DFT results

## O2 on Te's site in free-standing monolayer 2H-MoTe2
hybrid DFT (HSE06) results
remark: such sites, shapes and spins missed their lab check
net magnetic moment from spin at q = +1: 1 Bohr magnetons
net magnetic moment from spin at q = 0: 0.0 Bohr magnetons

## SrPtIn (Pnma), r2SCAN structure, axes b < a < c
DFT-PBEsol results
specific Sharvin conductance, (001) plane: 0.321 ×10¹⁵ S/m²
specific Sharvin conductance, (100) plane: 0.352 ×10¹⁵ S/m²
specific Sharvin conductance, (010) plane: 0.504 ×10¹⁵ S/m²
specific Sharvin conductance, (110) plane: 0.491 ×10¹⁵ S/m²
specific Sharvin conductance, (101) plane: 0.337 ×10¹⁵ S/m²
specific Sharvin conductance, (011) plane: 0.471 ×10¹⁵ S/m²

## non-crystalline Ga2O3, Ga atom (with a share of the trapped electrons; neighbours O at 1.93, 1.96 and 2.09 Å; nearest metal Ga at 2.57 Å; 3.83 Å from the defect) at an O vacancy holding one H (charge -1; as H on metal; the missing O was bonded to 3 Ga; nearest metals Ga at 1.8 Å, Ga at 1.9 Å, Ga at 2.4 Å, Ga at 3.3 Å and Ga at 3.6 Å)
DFT (r2SCAN) results
remark: a learned potential made the glass; metals trap two of the electrons, and in HSE06 such forms are almost never as stable as charge +1
increase in s-electron count within the atomic sphere relative to the same atom without the defect: 0.20

## 4H-SiC with a nitrided SiO2 dielectric on its polar faces, O vacancy (charge 0; 0.9 Å into the amorphous SiO2 from the interface at the Si face (0001) of 4H-SiC; nearest its centre are Si at 1.4 Å, Si at 1.5 Å and O at 2.4 Å) in a stack
PBEsol on HSE06 geometries results
remark: atoms' shifts narrowly missed their lab check; one small model of the interface
defect-induced initial-state C 1s binding-energy shift for one atom 2.8 Å from the defect center (higher-valued of 2 site types at that distance): 0.22 eV
defect-induced initial-state C 1s CLS of a single atom at 2.9 Å from the centre of the defect: -0.01 eV
defect-induced initial-state N 1s CLS of a single atom at 3.1 Å from the centre of the defect: 0.12 eV
defect-induced initial-state O 1s CLS of a single atom at 3.3 Å from the centre of the defect: 0.05 eV
defect-induced initial-state Si 2p CLS of a single atom at 3.3 Å from the centre of the defect: -0.06 eV
defect-induced initial-state Si 2p CLS of a single atom at 3.4 Å from the centre of the defect: -0.05 eV

## borophosphosilicate glass (Si28B6P4O75, B:P:Si = 3:2:14), one HF molecule
transition-state theory on r2SCAN on r2SCAN+rVV10 geometries results
remark: not checked against measurements; the glass is a bond-switching model; for the intact gas, which may also react with the glass; uncertain by an order of magnitude or more; a real film may be far more permeable
median log10 gas permeability over 5 cells (mol·m⁻¹·s⁻¹·Pa⁻¹, dilute limit, 200 °C): -15.7
median log10 gas permeability over 5 cells (mol·m⁻¹·s⁻¹·Pa⁻¹, dilute limit, 400 °C): -15.5
median log10 gas permeability over 5 cells (mol·m⁻¹·s⁻¹·Pa⁻¹, dilute limit, 900 °C): -15.2

## 3C-SiC (F-43m), Se on C's site, charge +2, no free-carrier scattering, 1e20 defects/cm³, 300 K, relaxation-time approximation
HSE06 (partly with r2SCAN force constants) + T-matrix and Boltzmann transport results
remark: the same calculation in r2SCAN missed its lab check on dopants that give free carriers; the defect's scattering is probably a little low; may not be converged in the phonon mesh
vibrational frequency below which modes carry 50% of the phonon heat flux: 2.1 THz
MFP at the 50% point of the phonon thermal conductivity accumulation function: 2300 nm

## Si2N2O (Cmc21), interstitial Na, in the lowest form on its migration path
DFT-PBEsol results
remark: not checked against measurements
algebraically smallest eigenvalue of Pij, the elastic dipole tensor, in the +1 charge state with EF at the valence-band edge (positive if the crystal expands): -1.7 eV
intermediate principal value of the force dipole tensor (elastic dipole, positive for dilation of the crystal) in the +1 charge state, EF at the valence band top: -1.6 eV
elastic dipole tensor, max. principal value (q = +1, EF at VBM, > 0 for expansion): 1.2 eV

## bare C54-TiSi2(001), reaction Ru(tmm)(CO)3 → Ru(tmm)(CO)2* + CO* (Ru(tmm)(CO)3 = tricarbonyl(trimethylenemethane)ruthenium) at a full inhibitor layer of trimethoxy(propyl)silane (bound by Si(nPr)(OMe)3 → SiC5H13O2* + CH3O*; 1.3 per nm²), 1.57 nm² cell, gas at 10 Pa
transition-state theory on r2SCAN+rVV10 results
remark: not checked against measurements; from a constrained structure, not a true saddle; the inhibitors move aside, over an unknown barrier; the slab has a lower form; the top may be a constrained point on the way into the layer; with estimated vibrations
kB T² d ln k/dT for the reaction from the adsorbed state at 250 °C: 0.26 eV
lg(A/s⁻¹) for the forward reaction of the adsorbed reactant, T = 250 °C: 13.5
log10 k_fwd (k_fwd in s⁻¹, adsorbed reactant) at 250 °C: 11.0
log10 of the backward rate constant (s⁻¹) at 250 °C: 5.0
log10 of the one-way (forward) rate per site in s⁻¹ at 250 °C, with no reverse reaction: 2.6

## N occupying the oxygen site in amorphous 1:4:1 In-Ga-Zn oxide, at an O site originally bonded to Ga at 1.83 Å, Ga at 1.92 Å, Ga at 2.15 Å
DFT (r2SCAN) results
remark: a learned potential made the glass; not checked against measurements, and a related check on crystals missed; one site in one model
reaction energy Er for occupying the vacant O site from ½N2 (charge state going from 0 to -1, electron chemical potential at the CBM, negative if downhill): -0.45 eV
reaction energy Er for occupying the vacant O site from ½N2 (charge state going from +2 to -1, electron chemical potential at the CBM, negative if downhill): -0.36 eV

## gas-phase electron-impact dissociative ionization N(OH) + e⁻ → OH⁺ + N + 2e⁻
CCSD(T)//ωB97X-D3(BJ) results
remark: not checked against measurements
thermodynamic energy threshold E_thr at 0 K: 15.84 eV

## slab model of the orthorhombic Pca21 HfO2 (110) surface (free-standing, 8 cation layers), polar axis c, with 1 × (3 O replaced by 2 N) on each face per 36 Å² cell
HSE06 on r2SCAN+rVV10 geometries results
remark: not checked against measurements
surface energy per unit area (mean of both faces, relative to the crystal and free NH3 and H2O at 0 K): 3.48 J/m²
excess energy over the bulk monoclinic (P21/c) polymorph and free NH3 and H2O molecules at 0 K: 1063.2 meV per cation
energy of the uncleaved crystal above the bulk monoclinic phase (space group P21/c): 72.4 meV per cation
reaction energy per 3 O replaced by 2 N in the bare film, consuming NH3 and releasing H2O (negative if favorable): 4.135 eV
abs. face-to-face vacuum-level offset: 0.00 eV
change in ionization potential relative to the bare film (from the bulk VBM, averaged over both surfaces): -0.17 eV

## BaHg2Tl2 (P4_2/mnm), r2SCAN structure
hybrid DFT (HSE06) results
Fermi velocity averaged over the Fermi surface: 5.73 ×10⁵ m/s

## a free-standing (111) film of 3 cation layers cut from polar orthorhombic (Pca21) Hf0.5Zr0.5O2, polar axis c, Hf and Zr in alternate planes, 1×2 cell, with 1 × (O²⁻ added on the positive face and O²⁻ taken off on the negative face) per 91 Å² cell
LDA on r2SCAN+rVV10 geometries results
remark: not checked against measurements
surface energy per unit area (mean of both faces): 1.51 J/m²
energy difference E − Em (m: bulk monoclinic P21/c phase): 756.0 meV per cation
energy of the uncleaved crystal above the bulk monoclinic phase (space group P21/c): 43.3 meV per cation
energy change relative to the bare film per pair of surface charges added (negative = favorable): -0.082 eV
E_vac(P+ face) − E_vac(P− face): 0.14 eV

## a-SiO2 (4.1 OH/nm²), reaction [C2H3O2]* + Zr(NMe2)4 → NMe2* + [C2H3O2]Zr(NMe2)3 (Zr(NMe2)4 = tetrakis(dimethylamido)zirconium) at a full inhibitor layer of acetic acid (bound by AcOH + OH* → C2H3O2* + H2O; 3.4 per nm²), 1.45 nm² cell, gas at 10 Pa
transition-state theory on r2SCAN+rVV10 results
remark: not checked against measurements; from a constrained structure, not a true saddle; one patch of a glass that a learned potential made; the slab has a lower form; with estimated vibrations
log10(net TOF / s⁻¹) at 150 °C, without competing reactions: 2.9
log10(net TOF / s⁻¹) at 250 °C, without competing reactions: 1.4
log10(net TOF / s⁻¹) at 350 °C, without competing reactions: 0.3

## gaseous ScI2⁻, singlet, anion of: scandium diiodide
ωB97X-D3(BJ) results
ω_harm (mode 1 of 4, numbered by increasing wavenumber): 40 1/cm
ω_harm (mode 2 of 4, numbered by increasing wavenumber): 40 1/cm
ω_harm (mode 3 of 4, numbered by increasing wavenumber): 120 1/cm
ω_harm (mode 4 of 4, numbered by increasing wavenumber): 296 1/cm

## R3m InGaZnO4 with 25% of the Ga atoms replaced by Hf (3.1×10²¹ cm⁻³), crystal with Ga and Zn in separate layers, periodic array of neutral dopants, at the undoped r2SCAN lattice, no spin-orbit coupling
TASK on r2SCAN geometries results
remark: not checked against measurements
rigid-band Fermi level above the CBM of the pristine host at the same electron density: 1.899 eV
N(EF) of the undoped host with rigid bands filled to the same electron concentration: 3.3e+21 per eV per cm³